Simulation summary

amorphous InGaZnO4 of low density (5.24 g/cm³), Zn atom (neighbours O at 1.95, 2.03 and 2.09 Å; H at 1.53 Å; nearest metal Zn at 2.96 Å; 1.53 Å from the defect) at an O vacancy holding one H (charge -1; as H on metal; the missing O was bonded to 2 In and 1 Zn; nearest metals In at 1.6 Å, In at 1.8 Å, Zn at 2.2 Å, Zn at 2.6 Å and In at 3.4 Å) by LAK on r2SCAN geometries (remark: such values missed their lab check; a learned potential made the glass; metals trap two of the electrons, and in HSE06 such forms are almost never as stable as charge +1) → C_Q(⁶⁷Zn) -33.4 MHz, quadrupolar asymmetry 0.63